Formula  Symmetry  Theory  Remark  Energy of mixing ΔE_mix (reference states: LaPdZn and LaPdSn, both in space group Pnma) [meV/atom]
La2Pd2ZnSn  Pmc21  SOGGA  doubtful: it includes the strain energy of another functional's geometry  17.98
La4Pd4Zn3Sn  Pm  r²SCAN+SOC  doubtful: it includes the strain energy of another functional's geometry  5.780
La4Pd4ZnSn3  Pm  SOGGA  doubtful: it includes the strain energy of another functional's geometry  11.78